compound	space group	case	method	remark	result
F on O's site in a stack of orthorhombic Hf0.5Zr0.5O2 between W(001) electrodes	-	2.1 Å from the electrode's outer plane at interface 1, at a site bonded to 2 Hf + 1 W, 7.5×10¹³ per cm²	LAK	one site in one model; not checked against measurements	defect formation energy at the electrode Fermi level, referenced to F2 and O2 molecules 0.46 eV
EtOH adsorbed on W(110), with half a layer of O in threefold hollows (2×1)	-	coverage 0.88 × 10¹⁴ cm⁻², molecular state	r2SCAN+rVV10	-	closest bonding distance of adsorbate O to surface W 2.36 angstrom; largest adsorption-induced change in C-O bond length 0.046 angstrom; largest adsorption-induced change in O-H bond length 0.013 angstrom
gas-phase reaction MoCl4(NMe2) → MoCl3(NMe2) + Cl	-	-	PBE0-D3(BJ)	-	reactant Mo-Cl distance to the leaving group 2.306 angstrom; cumulative Wiberg-Mayer bond order of the leaving ligand to the remaining fragment 0.83; relaxed force constant (1/compliance constant) of the scissile bond 127 N/m; Q_Bader(L), L = leaving ligand, reactant geometry -0.52 e; electronic dissociation energy with fragments kept at their geometries in the reactant 298 kJ/mol
the aqueous cleavage of the Ga-P bond of GaCl2(H2O)-PH2 (a cluster model of GaP) by acid hydrolysis with H3O⁺	-	3 further explicit waters, etchant at 1 mol/L, hydrolysis	ωB97M-V/SMD//B3LYP-D4	this method missed its lab check; the metal has fewer neighbors than in many solids, so may react far more easily than its film; the metal may hold too few waters; ωB97M-V's barriers on metals are below measured ones	Gibbs energy of activation at 25 °C taken as the largest increase from the reactants or any preceding minimum 62.8 kJ/mol; log10 of the reaction rate per bond in 1/s from the Eyring equation at 25 °C with 1 M etchant 1.8
amorphous-phase Hf2Si2O5N2	-	reaction Si-O + H2O → Si-OH + H-O of one molecule with one Si-O bond, one typical site, bond length 1.59 Å, attacked Si bound to 4 O, leaving O bound to 1 Si and 1 Hf with a bond angle of 129°, in the transition state	r2SCAN+rVV10	a learned potential made the glass; the attacked bond doesn't fully break	Bader charge on Si at the site of attack 3.24 e; Bader charge q(O) of the leaving atom -1.43 e; QTAIM charge of the molecule's O atom -1.43 e; AIM charge on the hydrogen atom being transferred 0.61 e
Br + In system (two neutral atoms in free space)	-	vs. Ecm, classical scattering on the repulsive part of V(r), lowest state found	scalar-relativistic MP2	not checked against measurements	MTCS at 100 eV 4.83 Å²; MTCS at 300 eV 3.07 Å²; MTCS at 1000 eV 1.73 Å²; MTCS at 3000 eV 0.902 Å²
extra hydrogen atom in an interstitial position near the boundary between HfO2/SiO2 and the (001) face of Si0.75Ge0.25 strained to match silicon	-	interface 4: Si0.75Ge0.25(001)/SiO2, lower Si0.75Ge0.25 face, 6.6 Å into Si0.75Ge0.25, coordination: 2 Si (q = +1), 1 Si (q = -1)	hybrid DFT (HSE06)	one site in one model; this method missed its lab check; includes rebonding	configuration coordinate displacement ΔQ for the +1/-1 transition 6.1 amu^½ Å
the reaction Si3H8* + Cl* → SiH3SiH2SiH2* + HCl* on Si-terminated ZrSi2(021) (axes c < a < b)	-	-	harmonic transition-state theory on RPBE//rev-vdW-DF2	probably too high; only an estimate, as no saddle converged; further bonds break past the saddle	log10 of the site-normalized backward rate constant in s⁻¹ at unit coverages, 300 °C 11.5
monoclinic zirconia	P21/c	vacancy-Al pair (Vac_O–Al_Zr), charge-state-specific ground-state geometry	DFT (r2SCAN)	the supercell may bias an open shell's anisotropy; not checked against measurements	algebraically smallest eigenvalue of Pij, the elastic dipole tensor, in the 0 charge state (positive if the crystal expands) -10.5 eV; middle principal value of the elastic dipole tensor Pij at q = 0 (positive = expands the crystal) -4.6 eV; largest eigenvalue of the defect force-dipole tensor at charge 0 (positive when the defect expands the lattice) 1.2 eV
gas-phase reaction Al(CH3)2Br → Al(CH3)Br + CH3	-	-	a collision-limit estimate on CCSD(T)//PBE0-D3(BJ) with Lindemann falloff	not checked against measurements	log10 of the upper-bound rate coefficient in s⁻¹ (300 °C, 100 Pa N2 buffer gas) -13.3
clean monoclinic HfO2(001) surface	-	surface Hf atom (bonded to 5 O, and to S of the adsorbate; 0.8 Å below the adsorbate-free surface's top heavy atom) beside intact adsorbed EtSH, adsorbed at a surface density of 0.95 × 10¹⁴ per cm²	r2SCAN+rVV10	the surface is metastable, as it has a lower form; at best metastable, as a reacted form is lower	smallest bond length d(Hf–O) 1.98 angstrom; longest Hf–O bond length 2.33 angstrom; r(Hf_surf–S_ads) 2.72 angstrom
abstraction reaction Al(CH3)2Cl + Cl → Al(CH2)(CH3)Cl + HCl in the gas phase	-	-	CCSD(T)//ωB97X-D3(BJ)	the same calculation in ωB97M-V missed its lab check on activation energies; the saddle lies below the separated products	298 K activation enthalpy for the doublet channel measured from the separated-reactant asymptote -27.8 kJ/mol
*CH3NCH2 → *CH3NCH + *H on the Si/Ti-terminated Ti5Si3(0001) facet	-	-	r2SCAN+rVV10//rev-vdW-DF2	not checked against measurements; run without spin, with rev-vdW-DF2's change with spin added; the program warned about an electronic state	surface reaction energy ΔE, each adsorbate in its own cell -1.63 eV
O-vacancy defect in a-In-Ga-Zn-O of metal composition In:Ga:Zn = 1:3:2 (atomic)	-	-	HSE06 (relaxed in HSE06)	a learned potential made the glass; not checked against measurements; the RPA puts such levels lower in energy	σ of ε(+2/0) over sites 0.36 eV; std. dev. of ε(+2/0) across sites, each charge state taken after any hop to lower energy 0.38 eV; standard deviation over sites of the +2/0 transition level, both charges at one site 0.37 eV
dimerized Si(100)-(2×1) slab bearing one NH2 per dimer along one side of the row and one H per dimer along the other	-	reaction Si-H* + aniline → Si-NHPh* + H2, A = 1.18 nm², P = 10 Pa	transition-state theory on r2SCAN+rVV10	this method missed its lab check on sticking probabilities; with estimated vibrations	log10(ν / s⁻¹) of the reaction out of the adsorbed state at 250 °C 11.2; log10(k/s⁻¹) from the adsorbed state at 250 °C -6.5
gaseous BH2(SMe)	-	-	PBE0-D3(BJ)	-	B-L bond length (L bound through H) 1.193 angstrom; B-L bond length (L bound through S) 1.750 angstrom; IAO partial charge of the central B atom -0.23 e; Bader partial charge on the B centre 1.83 e
non-crystalline In–Ga–Zn oxide with [In]:[Ga]:[Zn] = 3:1:1	-	In atom (neighbours O at 2.03, 2.04, 2.09 and 2.15 Å; nearest metal In at 3.22 Å; 2.35 Å from the defect) at an O vacancy (charge +1; the missing O was bonded to 2 In and 2 Zn; nearest metals Zn at 1.7 Å, In at 2.1 Å, Zn at 2.3 Å, In at 2.4 Å and In at 3.8 Å)	DFT (r2SCAN)	a learned potential made the glass; it may ionize in a larger cell; this form is never the stable one in HSE06	s-orbital spin population in the atom's PAW sphere 0.003 electrons; spin-up minus spin-down p occupancy of the atom's PAW sphere -0.001 electrons; d-projected spin population within the atomic PAW sphere 0.000 electrons
gaseous Ta(NH2)4	-	name: tetraamidotantalum	CCSD(T)//ωB97X-D3(BJ)	not checked against measurements	vertical ionisation energy (VIE) 5.63 eV; adiabatic ionization energy 5.02 eV
TiAl3-type TaPd3	-	-	hybrid DFT (HSE06)	not checked against measurements	G/A (ballistic) across (001) 0.429 ×10¹⁵ S/m²; G/A (ballistic) across (100) 0.508 ×10¹⁵ S/m²; G/A (ballistic) across (110) 0.549 ×10¹⁵ S/m²; G/A (ballistic) across (101) 0.492 ×10¹⁵ S/m²; G/A (ballistic) across (111) 0.536 ×10¹⁵ S/m²; mean ballistic G/A, averaged over all planes 0.498 ×10¹⁵ S/m²
gaseous ScI	-	name: scandium monoiodide	binary-encounter-Bethe (BEB) theory on Hartree-Fock orbitals with an ωB97M-V threshold	not checked against measurements; Hartree-Fock's electronic state may differ from DFT's; a ground state's spin is unsure	total cross section for ionization by electron impact at 8 eV 0.635 Å²; total cross section for ionization by electron impact at 10 eV 1.48 Å²; total cross section for ionization by electron impact at 12 eV 3.20 Å²; total cross section for ionization by electron impact at 15 eV 5.46 Å²; total cross section for ionization by electron impact at 20 eV 7.89 Å²; total cross section for ionization by electron impact at 30 eV 10.1 Å²
reaction 8 AlH3(N(CH3)3)(g) + RuCl2(CO)3(g) → RuAl6(s) + 2 AlCl(g) + 8 N(CH3)3(g) + 3 CO(g) + 12 H2(g)	-	-	RPBE//rev-vdW-DF2	this method missed its lab check, putting depositions too far uphill	electronic reaction energy ΔEr -1.13 eV; ΔG at 200 °C with each gas at 1 bar -11.38 eV; ΔG at 300 °C with each gas at 1 bar -13.35 eV; ΔG at 400 °C with each gas at 1 bar -15.33 eV
bare Ru(0001) slab	-	tricarbonyl(trimethylenemethane)ruthenium adsorbed, in-plane cell area 1.01 nm²	transition-state theory on r2SCAN+rVV10	the adsorbed molecule has a nearly broken bond	Arrhenius activation energy Ea,des for desorption of the intact molecule, T = 250 °C 4.29 eV; log10 of the frequency factor for molecular desorption in s⁻¹ at 250 °C 18.9; log10 of the molecular desorption rate constant in s⁻¹ at 150 °C -32.3; log10 of the molecular desorption rate constant in s⁻¹ at 250 °C -22.5; log10 of the molecular desorption rate constant in s⁻¹ at 350 °C -15.8; log10 of the molecular desorption rate constant in s⁻¹ at 450 °C -11.1
amorphous SiO2 with 4.1 Si-CH3 groups/nm²	-	C atom (in CH3; bonded to 3 H, and to Si of the surface) of reacted AlMe3 (split into C2H6Al (on O) and CH3 (on Si)), adsorbed at a surface density of 0.69 × 10¹⁴ per cm²	r2SCAN ΔSCF on r2SCAN+rVV10 geometries	not checked against measurements; one small patch, and a learned potential made the glass; other products may be lower	C 1s BE shift from the vapor-phase AlMe3 value for C with bonds to 3 H and Al -0.17 eV; initial-state shift ΔE_init(C 1s) relative to C bonded to 3 H and Al in a free AlMe3 molecule 0.72 eV; final-state (screening) part of the C 1s shift (relative to C bonded to 3 H and Al in gaseous AlMe3) -0.89 eV
Si vacancy (V_Si) near the interface of SiO2 with the polar basal faces of 4H-SiC	-	3.2 Å into the 4H-SiC from its (0001) silicon-face interface with SiO2 (interface 1)	TASK	one site in one model; the same calculation in HSE06 missed its lab check	Et − Ev (-1/-2), 4H-SiC 1.68 eV; Et − Ev (-2/-3), 4H-SiC 2.40 eV; Et − Ev (-3/-4), 4H-SiC 2.94 eV